DFT results

ordered NbSe0.5S0.5 [Cm, monoclinic], biaxially strained by -1% in the (001) plane by DFT-r2SCAN → mean atomic volume 16.6 Å^3/atom
Sr2BiSbO6 [R-3] by MACE-MPA-0 (machine-learned potential) → mean atomic volume 15.3 Å^3/atom
Bi2Si3O9 [P6_3/m, hexagonal], uniaxial [1-100] strain of -1.2% by DFT-PBEsol → mean atomic volume 13.6 Å^3/atom
MoTiGe [Pnma, orthorhombic] by DFT-PBEsol → mean atomic volume 15.5 Å^3/atom